Simulation summary

## Hf2WAl3 [R-3m, No. 166], +3% uniaxial strain along [0001]
HISS results
calculated band gap: 0.00 eV